A substitutional chlorine impurity at the oxygen site in beta-gallia (3-fold O site, two of its bonds to octahedral Ga, q = +1, without phonon-carrier scattering, defect density 1e20 cm⁻³) was studied in r2SCAN + T-matrix and Boltzmann transport (remark: this method missed its lab check on dopants that give free carriers; the defect's scattering is probably a little low; the longest shear waves are probably too slow), where its mean phonon-defect scattering rate at 1 THz (force-constant perturbation only) equals 0.14 ns⁻¹.
As on O's site in wurtzite ZnO [P63mc] (charge -1, no free-carrier scattering, 1e20 defects/cm³) was studied in r2SCAN + T-matrix and Boltzmann transport (remark: this method missed its lab check on dopants that give free carriers; the defect's scattering is probably a little low; the longest shear waves are probably too slow), where its mean phonon-defect scattering rate at 0.5 THz (force-constant perturbation only) equals 0.054 ns⁻¹ and its mean phonon-defect scattering rate at 1 THz (force-constant perturbation only) equals 0.94 ns⁻¹.
A substitutional selenium impurity at the carbon site in 4H-carborundum (4H polytype, C(h) site, q = 0, defect concentration 1×10²⁰ cm⁻³) was studied in HSE06 (partly with r2SCAN force constants) + T-matrix and Boltzmann transport (remark: the same calculation in r2SCAN missed its lab check; from a small supercell, whose images affect the defect strongly), where its mean phonon-defect scattering rate at 2 THz (force-constant perturbation only) equals 0.12 ns⁻¹, its mean phonon-defect scattering rate at 3 THz (force-constant perturbation only) equals 0.69 ns⁻¹, its mean phonon-defect scattering rate at 4 THz (force-constant perturbation only) equals 2.5 ns⁻¹, its mean phonon-defect scattering rate at 6 THz (force-constant perturbation only) equals 23 ns⁻¹, its mean phonon-defect scattering rate at 8 THz (force-constant perturbation only) equals 120 ns⁻¹ and its mean phonon-defect scattering rate at 12 THz (force-constant perturbation only) equals 92 ns⁻¹.
A substitutional cobalt impurity at the boron site in boron nitride [F-43m] (q = -1, S = 3/2, without phonon–carrier scattering, n<sub>def</sub> = 1×10²⁰ cm⁻³) was studied in HSE06 (partly with r2SCAN force constants) + T-matrix and Boltzmann transport (remark: the same calculation in r2SCAN missed its lab check on dopants that give free carriers; the defect's scattering is probably a little low; leaves out scattering by the defect's spin or reorientation), where its mean phonon-defect scattering rate at 3 THz (force-constant perturbation only) equals 0.094 ns⁻¹, its mean phonon-defect scattering rate at 4 THz (force-constant perturbation only) equals 0.31 ns⁻¹, its mean phonon-defect scattering rate at 6 THz (force-constant perturbation only) equals 1.8 ns⁻¹, its mean phonon-defect scattering rate at 8 THz (force-constant perturbation only) equals 7.9 ns⁻¹, its mean phonon-defect scattering rate at 12 THz (force-constant perturbation only) equals 130 ns⁻¹ and its mean phonon-defect scattering rate at 16 THz (force-constant perturbation only) equals 130 ns⁻¹.
Substitutional lanthanum in carbon [Fd-3m] (charge state -1, free-carrier scattering neglected, defect concentration 1 × 10²⁰ cm⁻³) was studied in PBEsol (partly with r2SCAN force constants) + T-matrix and Boltzmann transport (remark: the same calculation in r2SCAN missed its lab check on dopants that give free carriers; from a small supercell, whose images affect the defect strongly), where its mean phonon-defect scattering rate at 4 THz (force-constant perturbation only) equals 2.7 ns⁻¹, its mean phonon-defect scattering rate at 6 THz (force-constant perturbation only) equals 20 ns⁻¹, its mean phonon-defect scattering rate at 8 THz (force-constant perturbation only) equals 140 ns⁻¹, its mean phonon-defect scattering rate at 12 THz (force-constant perturbation only) equals 280 ns⁻¹, its mean phonon-defect scattering rate at 16 THz (force-constant perturbation only) equals 170 ns⁻¹ and its mean phonon-defect scattering rate at 24 THz (force-constant perturbation only) equals 150 ns⁻¹.
Within HSE06 (partly with r2SCAN force constants) + T-matrix and Boltzmann transport, a substitutional phosphorus impurity at the aluminum site in alpha-aluminium oxide (charge state +2, free-carrier scattering neglected, defect concentration 1 × 10²⁰ cm⁻³) (remark: the same calculation in r2SCAN missed its lab check on dopants that give free carriers; the defect's scattering is probably a little low) is found to have a mean phonon-defect scattering rate at 2 THz (force-constant perturbation only) of 0.19 ns⁻¹, a mean phonon-defect scattering rate at 3 THz (force-constant perturbation only) of 1.2 ns⁻¹, a mean phonon-defect scattering rate at 4 THz (force-constant perturbation only) of 4.7 ns⁻¹, a mean phonon-defect scattering rate at 6 THz (force-constant perturbation only) of 68 ns⁻¹, a mean phonon-defect scattering rate at 8 THz (force-constant perturbation only) of 99 ns⁻¹ and a mean phonon-defect scattering rate at 12 THz (force-constant perturbation only) of 130 ns⁻¹.
Within r2SCAN + T-matrix and Boltzmann transport, substitutional gadolinium in diamond cubic elemental silicon (q = +1, Gd relaxed off-site, no electron–phonon scattering, defect density 1e20 cm⁻³) (remark: this method missed its lab check on dopants that give free carriers) is found to have a mean phonon-defect scattering rate at 1 THz (force-constant perturbation only) of 0.34 ns⁻¹, a mean phonon-defect scattering rate at 1.5 THz (force-constant perturbation only) of 1.9 ns⁻¹, a mean phonon-defect scattering rate at 2 THz (force-constant perturbation only) of 11 ns⁻¹, a mean phonon-defect scattering rate at 3 THz (force-constant perturbation only) of 68 ns⁻¹, a mean phonon-defect scattering rate at 4 THz (force-constant perturbation only) of 180 ns⁻¹ and a mean phonon-defect scattering rate at 6 THz (force-constant perturbation only) of 140 ns⁻¹.
A substitutional yttrium impurity at the gallium site in IGZO [R3m] (ordered approximant, 1×10²⁶ neutral defects/m³) was studied in r2SCAN + T-matrix and Boltzmann transport (remark: this method missed its lab check; the real, disordered material conducts heat much less well), where its mean phonon-defect scattering rate at 0.5 THz (force-constant perturbation only) equals 0.0042 ns⁻¹, its mean phonon-defect scattering rate at 1 THz (force-constant perturbation only) equals 0.074 ns⁻¹, its mean phonon-defect scattering rate at 1.5 THz (force-constant perturbation only) equals 0.48 ns⁻¹, its mean phonon-defect scattering rate at 2 THz (force-constant perturbation only) equals 3.4 ns⁻¹, its mean phonon-defect scattering rate at 3 THz (force-constant perturbation only) equals 35 ns⁻¹ and its mean phonon-defect scattering rate at 4 THz (force-constant perturbation only) equals 36 ns⁻¹.